Simulation summary

rhombohedral Bi2Te3, point defect Rh_Bi | r2SCAN+rVV10 | shortest Rh–Te bond length, q = 0 2.69 Å | displacement of Rh from the lattice site in charge state 0 0.32 Å